DFT results

Task: estimate the PBEsol result for D011 nickel trialuminide.
Answer: V/N 14.4 Å³/atom